Computed values

Within DFT-r2SCAN, Zn5SeS4 (I-4m2, No. 119) (absolute temperature 300 K) is found to have a 50% thermal conductivity accumulation frequency at 100 nm grain size of 67 cm-1 and a 90% thermal conductivity accumulation frequency at 100 nm grain size of 135 cm-1.